DFT results

We ran HSE06 on ordered In0.5Ga0.5Se in P1 (remark: doubtful: it includes the strain energy of another functional's geometry) and found that its mixing energy relative to InSe and GaSe in the C2/m structure is 22.48 meV atom⁻¹.